Within PBEsol + Boltzmann transport with a constant relaxation time, Nb2C [P-3m1] (crystal structure from r2SCAN) (remark: the same calculation in r2SCAN missed its lab check on Hall coefficients for a constant mean free path; the lattice has imaginary phonons at 295 K in one or more functionals) is found to have an initial slope dρ_H/dB of the ordinary Hall resistivity for B ∥ a at 295 K (negative if electron-like) of -25.5 ×10⁻¹⁰ m³/C, a 295 K low-field ordinary Hall coefficient (B along c, electrons negative, holes positive) of -17.2 ×10⁻¹⁰ m³/C and a directional mean of the ordinary Hall coefficient for ω_cτ ≪ 1 at 295 K (R_H < 0 for electrons) of -22.7 ×10⁻¹⁰ m³/C.
Within HSE06 + Boltzmann transport with a constant mean free path, HfSiTe [P4/nmm] (crystal structure from r2SCAN) (remark: the same calculation in r2SCAN missed its lab check; without dispersion, so weakly bound layers or chains may lie too far apart; so anisotropic that a polycrystal's value can lie far from the mean) is found to have an initial slope dρ_H/dB of the ordinary Hall resistivity for B ∥ a at 295 K (negative if electron-like) of -9.90 ×10⁻¹⁰ m³/C, a 295 K low-field ordinary Hall coefficient (B along c, electrons negative, holes positive) of 0.566 ×10⁻¹⁰ m³/C and a directional mean of the ordinary Hall coefficient for ω_cτ ≪ 1 at 295 K (R_H < 0 for electrons) of -6.41 ×10⁻¹⁰ m³/C.
HfBi2 [Pnnm] (r2SCAN-relaxed structure, c < a < b) was studied in HSE06 + Boltzmann transport with a constant relaxation time (remark: the same calculation in r2SCAN missed its lab check on Hall coefficients for a constant mean free path; without dispersion, so weakly bound layers or chains may lie too far apart; the mean Hall coefficient's sign depends on the scattering that is assumed; so anisotropic that a polycrystal's value can lie far from the mean), where its initial slope dρ_H/dB of the ordinary Hall resistivity for B ∥ a at 295 K (negative if electron-like) equals 11.3 ×10⁻¹⁰ m³/C, its ordinary low-field Hall coefficient R_H for B ∥ b at 295 K (negative for electrons) equals 0.873 ×10⁻¹⁰ m³/C, its 295 K low-field ordinary Hall coefficient (B along c, electrons negative, holes positive) equals -6.33 ×10⁻¹⁰ m³/C and its directional mean of the ordinary Hall coefficient for ω_cτ ≪ 1 at 295 K (R_H < 0 for electrons) equals 1.95 ×10⁻¹⁰ m³/C.
ZrCuSiAs [P4/nmm] (crystal structure from r2SCAN) was studied in r2SCAN+SOC + Boltzmann transport with a constant relaxation time (remark: the same calculation in r2SCAN missed its lab check on Hall coefficients for a constant mean free path; a component's sign depends on the scattering that is assumed; so anisotropic that a polycrystal's value can lie far from the mean), where its initial slope dρ_H/dB of the ordinary Hall resistivity for B ∥ a at 295 K (negative if electron-like) equals -5.61 ×10⁻¹⁰ m³/C, its 295 K low-field ordinary Hall coefficient (B along c, electrons negative, holes positive) equals 4.14 ×10⁻¹⁰ m³/C and its directional mean of the ordinary Hall coefficient for ω_cτ ≪ 1 at 295 K (R_H < 0 for electrons) equals -2.36 ×10⁻¹⁰ m³/C.
BaMg2Sn2 [P4/nmm] (r2SCAN structure) was studied in r2SCAN + Boltzmann transport with a constant mean free path (remark: this method missed its lab check; a component's sign depends on the scattering that is assumed; may not be converged; so anisotropic that a polycrystal's value can lie far from the mean), where its initial slope dρ_H/dB of the ordinary Hall resistivity for B ∥ a at 295 K (negative if electron-like) equals 0.953 ×10⁻¹⁰ m³/C, its 295 K low-field ordinary Hall coefficient (B along c, electrons negative, holes positive) equals 5.70 ×10⁻¹⁰ m³/C and its directional mean of the ordinary Hall coefficient for ω_cτ ≪ 1 at 295 K (R_H < 0 for electrons) equals 2.54 ×10⁻¹⁰ m³/C.
La4Sb3 [I-43d] (r2SCAN structure) was studied in r2SCAN+SOC + Boltzmann transport with a constant relaxation time (remark: the same calculation in r2SCAN missed its lab check on Hall coefficients for a constant mean free path; without dispersion, so weakly bound layers or chains may lie too far apart; the mean Hall coefficient's sign depends on the scattering that is assumed), where its ordinary Hall coefficient for ω_cτ ≪ 1 at 295 K (R_H < 0 for electrons) equals 0.701 ×10⁻¹⁰ m³/C.
LiSr2Ge3 [Fddd] (r2SCAN-relaxed structure, a < b < c) was studied in r2SCAN + Boltzmann transport with a constant mean free path (remark: this method missed its lab check; its Fermi surface is small, so slight doping could change this greatly; the bands' parts of the mean Hall coefficient nearly cancel, so unequal scattering could change even its sign; so anisotropic that a polycrystal's value can lie far from the mean), where its initial slope dρ_H/dB of the ordinary Hall resistivity for B ∥ a at 295 K (negative if electron-like) equals 126 ×10⁻¹⁰ m³/C, its ordinary low-field Hall coefficient R_H for B ∥ b at 295 K (negative for electrons) equals 69.0 ×10⁻¹⁰ m³/C, its 295 K low-field ordinary Hall coefficient (B along c, electrons negative, holes positive) equals -134 ×10⁻¹⁰ m³/C and its directional mean of the ordinary Hall coefficient for ω_cτ ≪ 1 at 295 K (R_H < 0 for electrons) equals 20.2 ×10⁻¹⁰ m³/C.
Within r2SCAN + Boltzmann transport with a constant relaxation time, LuCu2Si2 [I4/mmm] (crystal structure from r2SCAN) (remark: this method missed its lab check on Hall coefficients for a constant mean free path) is found to have an initial slope dρ_H/dB of the ordinary Hall resistivity for B ∥ a at 295 K (negative if electron-like) of 1.22 ×10⁻¹⁰ m³/C, a 295 K low-field ordinary Hall coefficient (B along c, electrons negative, holes positive) of 0.272 ×10⁻¹⁰ m³/C and a directional mean of the ordinary Hall coefficient for ω_cτ ≪ 1 at 295 K (R_H < 0 for electrons) of 0.907 ×10⁻¹⁰ m³/C.
Within HSE06 + Boltzmann transport with a constant mean free path, RbIn4 [I4/mmm] (crystal structure from r2SCAN) (remark: the same calculation in r2SCAN missed its lab check; a component's sign depends on the scattering that is assumed; so anisotropic that a polycrystal's value can lie far from the mean) is found to have an initial slope dρ_H/dB of the ordinary Hall resistivity for B ∥ a at 295 K (negative if electron-like) of 0.658 ×10⁻¹⁰ m³/C, a 295 K low-field ordinary Hall coefficient (B along c, electrons negative, holes positive) of 3.26 ×10⁻¹⁰ m³/C and a directional mean of the ordinary Hall coefficient for ω_cτ ≪ 1 at 295 K (R_H < 0 for electrons) of 1.53 ×10⁻¹⁰ m³/C.
Y2B3C2 [Cmmm] (r2SCAN structure, axes a < c < b) was studied in LAK + Boltzmann transport with a constant relaxation time (remark: the same calculation in r2SCAN missed its lab check on Hall coefficients for a constant mean free path; a component's sign depends on the scattering that is assumed), where its initial slope dρ_H/dB of the ordinary Hall resistivity for B ∥ a at 295 K (negative if electron-like) equals 0.371 ×10⁻¹⁰ m³/C, its ordinary low-field Hall coefficient R_H for B ∥ b at 295 K (negative for electrons) equals -0.708 ×10⁻¹⁰ m³/C, its 295 K low-field ordinary Hall coefficient (B along c, electrons negative, holes positive) equals 4.93 ×10⁻¹⁰ m³/C and its directional mean of the ordinary Hall coefficient for ω_cτ ≪ 1 at 295 K (R_H < 0 for electrons) equals 1.53 ×10⁻¹⁰ m³/C.
NaCl-type LuS (crystal structure from r2SCAN) was studied in PBEsol + Boltzmann transport with a constant mean free path (remark: the same calculation in r2SCAN missed its lab check), where its ordinary Hall coefficient for ω_cτ ≪ 1 at 295 K (R_H < 0 for electrons) equals -1.83 ×10⁻¹⁰ m³/C.
Within r2SCAN+SOC + Boltzmann transport with a constant mean free path, Sc5Rh2In4 [Pbam] (r2SCAN-relaxed structure, c < a < b) (remark: the same calculation in r2SCAN missed its lab check; a component's sign depends on the scattering that is assumed; so anisotropic that a polycrystal's value can lie far from the mean) is found to have an initial slope dρ_H/dB of the ordinary Hall resistivity for B ∥ a at 295 K (negative if electron-like) of 0.454 ×10⁻¹⁰ m³/C, an ordinary low-field Hall coefficient R_H for B ∥ b at 295 K (negative for electrons) of 1.31 ×10⁻¹⁰ m³/C, a 295 K low-field ordinary Hall coefficient (B along c, electrons negative, holes positive) of -5.91 ×10⁻¹⁰ m³/C and a directional mean of the ordinary Hall coefficient for ω_cτ ≪ 1 at 295 K (R_H < 0 for electrons) of -1.38 ×10⁻¹⁰ m³/C.